DFT results

## YBiO₄ (yttrium bismuth oxide) (P2/c, No. 13), (001)-oriented surface, 5.4 Å thick layer
DFT (LDA) results
remark: doubtful: it includes the strain energy of another functional's geometry
γ_surf: 1.36 J m⁻²

## GeSi₅ (P2₁/m, No. 11)
DFT (r2SCAN) results
atomic volume: 20.5 Å^3/atom

## LaO₃ (lanthanum oxide) (Cmcm, No. 63)
DFT (PBEsol) results
K_0: 108 GPa

## yttrium disulfide (C2/m, No. 12), (010)-oriented surface, 6.4 Å thick layer
hybrid DFT (HSE06) results
γ_surf: 0.75 J m⁻²

## TlNiGaF₆ (thallium nickel gallium fluoride) (P312, No. 149)
hybrid DFT (HSE06) results
magnetization M: 0.22 μ_B/atom

## CsK₃Na₄Se₂Te₂ (I4mm, No. 107)
DFT (PBEsol) results
ΔH_f: -1.03 eV/atom

## IrNi₃Se₈ (iridium nickel selenide) (P-3m1, No. 164), isolated sheet, layer count 3
r2SCAN+rVV10 results
electron work function: 5.39 eV

## NiCuZnAl intermetallic (P4mm, No. 99)
DFT (PBEsol) results
K_0: 151 GPa

## Ba₂HfTaO₆ (barium hafnium tantalum oxide) (Fm-3m, No. 225), K_Ba defect, sublattice concentration 1/8
DFT (PBEsol) results
substitutional energy: 0.76 eV

## TaNb₅Mo₆ intermetallic (Immm, No. 71), (001)-oriented surface, 13.5 Å thick layer
DFT (r2SCAN) results
electron work function: 4.54 eV

## Ga5Al3Se5S3 (P3m1), I substituting for S (site 2 of 3), 11.1% I
r2SCAN+D3(BJ) results
a: 3.699 angstrom
c: 32.05 angstrom
average nearest-neighbor distance at the 3-coordinate dopant site: 2.797 angstrom
volume change per atom: 1.350 %

## RbK2H2F (I4/mmm)
DFT (PBEsol) results
hole effective mass (harmonic mean over directions): 1.315 m_0
VRH shear modulus G: 12.43 GPa
Young's modulus (Voigt–Reuss–Hill average): 30.70 GPa
elastic stiffness coefficient c11: 35.78 GPa
elastic stiffness coefficient c12: 15.09 GPa

## Sr₂Ag₂SeTeF₂ (P4mm, No. 99), K_Sr defect (site 1 of 2), sublattice concentration 1/8
hybrid DFT (HSE06) results
remark: doubtful: it includes the strain energy of another functional's geometry
substitutional energy: 2.73 eV

## ordered Zr₀.₅Ti₀.₅Se₂ (P2/m, No. 10), N_Se defect (next to 2 Ti and 1 Zr), sublattice concentration 1/16
HSE06+D3(BJ) results
near-Fermi-level density of states (DOS, window half-width ≈ 0.4 eV): 0.162 states/eV per atom

## Sn₆Ge₅Si (P3m1, No. 156), Sb_Sn defect (site 4 of 6), sublattice concentration 1/24
DFT (r2SCAN) results
near-Fermi-level density of states (DOS, window half-width ≈ 0.4 eV): 0.176 states/eV per atom

## CrIr₂ intermetallic (P-62m, No. 189), (10-10)-oriented surface, 12.4 Å thick layer
DFT (r2SCAN) results
remark: doubtful
electron work function: 5.00 eV